Calculations on an O atom (bonded to 1 Ga and 2 Zn; 3.90 Å from the defect) at an O vacancy holding one H (charge -1; as H on metal; the missing O was bonded to 3 In and 1 Zn; nearest metals Zn at 1.6 Å, In at 1.9 Å, In at 2.4 Å, In at 2.4 Å and Ga at 3.5 Å) in amorphous-phase InGaZnO4 with r2SCAN meta-GGA (remark: such values missed their lab check; a learned potential made the glass; metals trap two of the electrons, and in HSE06 such forms are almost never as stable as charge +1) yield a C_Q(¹⁷O) of 5.83 MHz and a ηQ of 0.41.

Calculations on an O atom (bonded to 2 Ga and 1 Zn; 3.50 Å from the defect) at interstitial H (charge -1; as a hydroxyl; nearest metals Zn at 2.5 Å, In at 2.7 Å, In at 2.8 Å, Ga at 2.9 Å and Zn at 2.9 Å) in amorphous phase of In-Ga-Zn-O with 2:2:1 cation stoichiometry with r2SCAN meta-GGA (remark: such values missed their lab check; a learned potential made the glass; it may ionize in a larger cell; metals trap two of the electrons, and in HSE06 such forms are almost never as stable as charge +1; includes a lasting rearrangement of the glass) yield a C_Q(¹⁷O) of 3.99 MHz and a ηQ of 0.43.

With LAK on r2SCAN geometries, we obtain for an O atom (bonded to 2 In and 2 Zn; 3.75 Å from the defect) at an O vacancy (charge 0; the missing O was bonded to 2 In, 1 Ga and 1 Zn; nearest metals In at 1.6 Å, In at 2.0 Å, Zn at 2.5 Å, Ga at 2.8 Å and Zn at 3.6 Å) in amorphous In-Ga-Zn oxide (In:Ga:Zn = 5:1:3) (remark: such values missed their lab check; a learned potential made the glass) a C_Q(¹⁷O) of -2.12 MHz.

Calculations on an O atom (bonded to 4 Zn; 2.60 Å from the defect) at an O vacancy holding one H (charge -1; as H on metal; the missing O was bonded to 2 In and 2 Zn; nearest metals In at 1.3 Å, In at 1.7 Å, In at 2.8 Å, Zn at 3.8 Å and Ga at 3.8 Å) in amorphous phase of In-Ga-Zn-O with 3:1:2 cation stoichiometry with r2SCAN meta-GGA (remark: such values missed their lab check; a learned potential made the glass; metals trap two of the electrons, and in HSE06 such forms are almost never as stable as charge +1) yield a C_Q(¹⁷O) of 1.08 MHz and a ηQ of 0.54.

With r2SCAN meta-GGA, we obtain for an O atom (bonded to 2 In and 1 Zn; 3.09 Å from the defect) at interstitial H (charge -1; as H on metal; nearest metals In at 1.9 Å, In at 1.9 Å, Ga at 2.7 Å, Zn at 3.0 Å and Zn at 3.0 Å) in amorphous phase of In-Ga-Zn-O with 3:1:1 cation stoichiometry (remark: such values missed their lab check; a learned potential made the glass; usually not the lowest form at this charge; includes a lasting rearrangement of the glass) a C_Q(¹⁷O) of 2.33 MHz and a ηQ of 0.46.

Calculations on an O atom (bonded to 2 In and 1 Ga; 3.63 Å from the defect) at interstitial H (charge -1; as a hydroxyl; nearest metals In at 2.4 Å, In at 2.5 Å, In at 2.8 Å, In at 2.9 Å and In at 2.9 Å) in amorphous In-Ga-Zn oxide (In:Ga:Zn = 4:1:1) with r2SCAN meta-GGA (remark: such values missed their lab check; a learned potential made the glass; it may ionize in a larger cell; metals trap two of the electrons, and in HSE06 such forms are almost never as stable as charge +1; includes a lasting rearrangement of the glass) yield a C_Q(¹⁷O) of 4.07 MHz and a ηQ of 0.38.

With LAK on r2SCAN geometries, we obtain for an O atom (bonded to 1 In and 3 Zn; 3.41 Å from the defect) at an O vacancy (charge 0; the missing O was bonded to 1 In, 1 Ga and 2 Zn; nearest metals In at 1.5 Å, Zn at 2.2 Å, Zn at 2.3 Å, Ga at 2.7 Å and Zn at 3.5 Å) in amorphous In-Ga-Zn oxide (In:Ga:Zn = 1:1:2) (remark: such values missed their lab check; a learned potential made the glass) a C_Q(¹⁷O) of -3.52 MHz.

With HSE06 on r2SCAN geometries, we obtain for an O atom (bonded to 2 In and 1 Zn at 2.06 to 2.09 Å) in amorphous In-Ga-Zn oxide (In:Ga:Zn = 3:2:1) (defect-free, quenched sample 1) (remark: such values missed their lab check; a learned potential made the glass) a C_Q(¹⁷O) of 3.40 MHz.